First-principles data

Calculations on In substituting for Tl in Tl2PdHgCl6 in C2/m (1 in 6) with DFT-PBEsol yield a substitution energy E_sub of 0.45 eV.

Calculations on the (100) surface of SrCo2N2 in I4/mcm (6.0 Å film) with r2SCAN+rVV10 yield a specific surface energy of 2.13 J m-2.

With DFT (r2SCAN), we obtain for the (110) surface of Ti3GaC in C2/m (11.8 Å film) a specific surface energy of 2.53 J m-2.

Calculations on Ti3Ag2Al in P4/mmm with hybrid DFT (HSE06) yield a magnetic moment per atom of 0.53 μB/atom.

With OFR2, we obtain for a neutral Ti vacancy in Ti4Nb4Rh in I4/mmm (27-atom cell) a DOS within ~0.4 eV of EF of 1.301 states/eV per atom.

Calculations on a 2D sheet of Ti2VSe6 in C2/m (1 layer) with rVV10 yield a cleaving energy of 0.41 J m-2.

Calculations on Bi2Ge3O9 in P63/m with hybrid DFT (HSE06) yield a theoretical widest DOS gap near the Fermi level EF of 4.682 eV and a theoretical energy separation between the highest filled and lowest empty states of 4.682 eV.

Calculations on a Cl-for-Se substitution (ClSe) (site 2 of 3) in ZrPt2S3Se3 in P3m1 (1 in 12) with optB88-vdW yield a theoretical widest DOS gap near the Fermi level EF of 0.339 eV and a theoretical energy separation between the highest filled and lowest empty states of 0.000 eV.

With MACE-MPA-0 (machine-learned potential), we obtain for ZnInGeAs3 in Cm an enthalpy of formation of -0.17 eV/atom.

Calculations on Mg2Au2Ag in P4/mbm with r2SCAN-L yield a theoretical band gap Eg of 0.00 eV.

Calculations on the (101) surface of Nb5WMn4 in P4/mmm (9.0 Å film) with DFT-PBEsol yield an avg. NN distance rNN of 2.614 Å, a distance between the top and bottom atomic planes of the slab of 8.269 Å and a min. internuclear distance of 2.553 Å.

Calculations on barium metagermanate (BaGeO3) in P212121 with HSE12 yield a theoretical band gap Eg of 6.00 eV.